Calculated properties

According to HSE06-D3(BJ)//r2SCAN+rVV10, the etch step SF6(g) → 2 F (each on 1 Si) + SF4 (on 1 Ge), where the SF4 is held only through its F, with no bond from its S to the surface (SF6 breaking its S-F bond) on bare Si0.5Ge0.5(100) with buckled dimers (p(2×2)) (1.22 nm² supercell) (remark: its k-points omit Γ, so the gap may be too wide; one random arrangement of the alloy) has a calculated E_g of the thin slab before reaction, surface states included of 0.92 eV, a slab HOMO energy vs. vacuum before the reaction step of -5.43 eV, an energy of the lowest unoccupied state of the initial slab, referenced to vacuum of -4.51 eV, a calculated HOMO–LUMO gap of the thin slab at the transition state, including surface states of 0.64 eV and a calculated band gap of the thin slab with adsorbed products, including surface states of 0.71 eV. At the HSE06-D3(BJ)//r2SCAN+rVV10 level, the etch step (*As)2(*AsCl)GaCl → the surface without it + GaCl(g) (GaCl leaving; once the site has reacted with 1 Cl2) on bare GaAs(110) slab (1.35 nm² supercell) (remark: a structure isn't fully relaxed; it's only for a move to another site; its electronic state is in doubt; its k-points omit Γ, so the gap may be too wide; the saddle may be that of another motion) shows a calculated HOMO–LUMO gap of the thin slab at the transition state, including surface states of 0.41 eV. According to HSE06-D3(BJ)//r2SCAN+rVV10, the etch step F(g) → F (on the site's own Ge), with none of the surface's bonds parted (the first reaction of F• near the Ge-Ge back bond of (*Ge)3GeCl) on Ge(111):Cl (1 Cl per top Ge) (1.25 nm² supercell) (remark: a state is metallic, and so sensitive to the k-mesh; its electronic state is in doubt; its k-points omit Γ, so the gap may be too wide; the etchant has already bound at the start; the saddle may be that of another motion) has a calculated HOMO–LUMO gap of the thin slab at the transition state, including surface states of 0.00 eV. According to HSE06-D3(BJ)//r2SCAN+rVV10, the reaction O-H* + Sn(tBu)(NMe2)3 → O-Sn(tBu)(NMe2)2* + HNMe2 (first ligand exchange) on amorphous InGaZnO4 with 6.9 OH per nm² (1.16 nm² cell) (remark: one patch of a glass that a learned potential made) has a calculated thin-slab E_g including surface states prior to reaction of 3.00 eV, a slab HOMO energy vs. vacuum before reaction of -6.69 eV, an E_LUMO of the slab vs. vacuum (before the step) of -3.68 eV, a calculated HOMO–LUMO gap of the thin slab at the TS (including surface states) of 2.20 eV, a calculated electronic gap of the thin slab model with its surface states following the reaction and release of any volatile product of 2.97 eV and a position of the slab's highest filled level on the vacuum scale following the reaction and release of any volatile product of -5.76 eV. According to HSE06-D3(BJ)//r2SCAN+rVV10, the reaction Si-N-H* + WF6 → Si-N-WF5* + HF (next cycle's ligand exchange; following N-H* + SiCl4 → N-SiCl3* + HCl and then N-SiCl3* + NH3 → N-SiCl2(NH2)* + HCl and then N-SiCl2(NH2)* + NH3 → N-SiCl(NH2)2* + HCl and then N-SiCl(NH2)2* + NH3 → N-Si(NH2)3* + HCl; the grafted Si is bonded to one NH of the surface) on β-Si3N4(0001) functionalized with 6.0 NH2 and 6.0 NH per square nanometer (1.50 nm² surface cell) has a calculated thin-slab E_g including surface states prior to reaction of 4.11 eV, a slab HOMO energy vs. vacuum before reaction of -4.95 eV, an E_LUMO of the slab vs. vacuum (before the step) of -0.84 eV, a calculated HOMO–LUMO gap of the thin slab at the TS (including surface states) of 1.63 eV, a calculated electronic gap of the thin slab model with its surface states following the reaction and release of any volatile product of 2.34 eV and a position of the slab's highest filled level on the vacuum scale following the reaction and release of any volatile product of -5.74 eV. According to HSE06-D3(BJ)//r2SCAN+rVV10, the reaction O-GaEt2* + OH → O-GaEt(CH2CH2)* + H2O (hydrogen abstraction by a radical; following O-H* + GaEt3 → O-GaEt2* + C2H6; the grafted Ga is bonded to one O and one OH of the surface) on OH-terminated α-cristobalite SiO2(101) with 4.9 OH nm⁻² as single silanols (1.63 nm² surface cell) has a calculated thin-slab E_g including surface states prior to reaction of 5.45 eV, a slab HOMO energy vs. vacuum before reaction of -6.72 eV, an E_LUMO of the slab vs. vacuum (before the step) of -1.28 eV, a calculated electronic gap of the thin slab model with its surface states following the reaction and release of any volatile product of 3.00 eV, a position of the slab's highest filled level on the vacuum scale following the reaction and release of any volatile product of -4.64 eV and a lowest unoccupied eigenvalue of the final-state slab (E_vac = 0, any gas-phase product removed) of -1.64 eV. According to HSE06-D3(BJ)//r2SCAN+rVV10, the reaction O-H* + Zr(NMe2)4 → O-Zr(NMe2)3* + HNMe2 (first ligand exchange) on (OH + H)/Si(100)-(2×1) at one pair per dimer with all OH along the same edge of the row (1.18 nm² surface cell) (remark: its k-points omit Γ, so the gap may be too wide) has a calculated thin-slab E_g including surface states prior to reaction of 1.99 eV, a slab HOMO energy vs. vacuum before reaction of -5.25 eV and an E_LUMO of the slab vs. vacuum (before the step) of -3.26 eV. According to r2SCAN+rVV10, the reaction O-H* + Hf(NEtMe)4 → O-Hf(NEtMe)3* + HNEtMe (first ligand exchange) on hydroxylated m-HfO2(-111) (2.3 terminal OH, 2.3 bridging OH and 2.3 H2O nm⁻²) (1.31 nm² surface cell) has a calculated thin-slab E_g including surface states prior to reaction of 4.82 eV and a calculated HOMO–LUMO gap of the thin slab at the TS (including surface states) of 3.08 eV. At the HSE06-D3(BJ)//r2SCAN+rVV10 level, the etch step *InF + HF(g) → *InF-F + H (on 1 O) (HF splitting its H-F bond) on fluorinated bixbyite In2O3(111), with 3.4 bridging F per nm² (at a site with one In that starts bonded to O at 2.15, O at 2.16, O at 2.20, O at 2.25, O at 2.27 and F at 2.28 Å, 1.78 nm² cell) shows a calculated E_g of the thin slab before reaction, surface states included of 2.70 eV, a slab HOMO energy vs. vacuum before the reaction step of -7.98 eV, an energy of the lowest unoccupied state of the initial slab, referenced to vacuum of -5.27 eV and a calculated band gap of the thin slab with adsorbed products, including surface states of 2.73 eV.